Within DFT-PBEsol, the band of the bend of OH bonded to Si (the higher in wavenumber of 2 such; one mode per cell) at the reacting site before the step Zn-O-H* + Hf(NMe2)4 → Zn-O-Hf(NMe2)3* + HNMe2 (earlier: ZnMe2 binds at O-H and loses Me as CH4, then H2O replaces the grafted group's Me with OH, releasing CH4) on α-cristobalite SiO2(101) surface with 4.9 single silanol groups per nm² (A_cell = 1.6 nm²) (remark: not checked against measurements) is found to have an I_IR per cell (E ⊥ surface) of 12 km/mol.

The band of the N-H stretch of hydrogen-bonded NH2 bonded to Si (the lower in wavenumber of 2 such; one mode per cell) at the reacting site before the step N-Hf(NH2)(NMe2)2* + NH3 → N-Hf(NH2)2(NMe2)* + HNMe2 (earlier: Hf(NMe2)4 binds at N-H and loses NMe2 as HNMe2, then NH3 replaces the grafted group's NMe2 with NH2, releasing HNMe2) on NH2/NH-terminated β-Si3N4(0001) (6.0 NH2 nm⁻², 6.0 NH nm⁻²) (A_cell = 1.5 nm²) was studied in rev-vdW-DF2 (remark: not checked against measurements), where its I_IR per cell (E ⊥ surface) equals 91 km/mol.

Within rev-vdW-DF2, the band of the rock of CH2 bonded to C and N (mixed with the rock of CH3 bonded to C; the lower in wavenumber of 2 such; 2 modes per cell) at the reacting site before the step O-SiH2(NEt2)* + H2O → O-SiH2(OH)* + HNEt2 (earlier: SiH2(NEt2)2 binds at O-H and loses NEt2 as HNEt2) on amorphous InGaZnO4 with 6.9 OH per nm² (1.2 nm² cell) (remark: not checked against measurements; one small patch, and a learned potential made the glass) is found to have an I_IR per cell (E ⊥ surface) of 0.8 km/mol.

The band of the bend of CH bonded to two C and two Mo (mixed with the C-C stretch of CH bonded to two C and two Mo; C-C stretch of CH bonded to two C and Mo; the 5th highest in wavenumber of 7 such; one mode per cell) at the reacting site before the step C5H5* → C5H4* + H* (earlier: Cp is adsorbed alone) on bare Mo(110) (1.1 nm² cell) was studied in DFT-PBEsol (remark: not checked against measurements), where its I_IR per cell (E ⊥ surface) equals 3.1 km/mol.

Within DFT-PBEsol, the band of the umbrella of SiH3 bonded to Si (one mode per cell) at the reacting site after the step SiH3CH3(g) → SiH3* + CH3* (at the two atoms of one dimer (bare Si and bare Si)) on otherwise hydrogen-saturated 2×1 silicon (001) surface (A_cell = 2.4 nm²) (remark: not checked against measurements; the product may have lower forms) is found to have an I_IR per cell (E ⊥ surface) of 96 km/mol.

Within DFT-PBEsol, the band of the bend of OH bonded to two Al and Ru (the 2nd highest in wavenumber of 3 such; one mode per cell) at the reacting site after the step O-H* + RuCp2 → O-Ru(C5H5)* + CpH on surface-hydroxylated α-Al2O3(0001) with bridge-bonded OH at an areal density of 15.3 nm⁻² (A_cell = 1.4 nm²) (remark: not checked against measurements; the product may have lower forms; rough, from few k-points) is found to have an in-plane IR intensity per cell (x + y) of 93 km/mol.

The band of the antisymmetric Hf-O stretch of O bonded to three Hf and Ru (the higher in wavenumber of 2 such; one mode per cell) at the reacting site after the step O-H* + RuCp2 → O-Ru(C5H5)* + CpH on hydroxylated monoclinic HfO2(-111), with 2.3 terminal OH and 2.3 bridging OH per nm² (1.3 nm² cell) was studied in r²SCAN+rVV10 (remark: not checked against measurements; the product may have lower forms; less sure, as it couples to atoms that were held), where its I_IR per cell (E ⊥ surface) equals 17 km/mol.

The band of the symmetric Ru-O stretch of O bonded to three Ru (one mode per cell) at the reacting site after the step OMe* → O* + CH3* (earlier: OMe is adsorbed alone) on Ru(0001) with no preadsorbed species (A_cell = 1.0 nm²) was studied in rev-vdW-DF2 (remark: not checked against measurements; the product may have lower forms), where its I_IR per cell (E ⊥ surface) equals 3.1 km/mol.

Within DFT-PBEsol, the band of the symmetric C-H stretch of CH3 bonded to N (the lower in wavenumber of 2 such; one mode per cell) at the reacting site after the step Hf(NEtMe)4 → Hf(NEtMe)3* + NEtMe* on bare Ge(100), with buckled dimers (p(2×2)) (1.3 nm² cell) (remark: not checked against measurements; another conformer than in r2SCAN+rVV10; the product may have lower forms; rough, from few k-points) is found to have an in-plane IR intensity per cell (x + y) of 86 km/mol.